Calculated properties

Q: What does r2SCAN meta-GGA give for F migration by the interstitial mechanism in CuAl2 [I4/mcm] (at the highest saddle for diffusion in three dimensions, F next to 2 Al)?
A: The vibrational quantum of F for the lower of two modes orthogonal to the reaction coordinate (rigid host) is 22 meV and the higher F vibrational frequency ħω normal to the jump path in a rigid host lattice is 47 meV.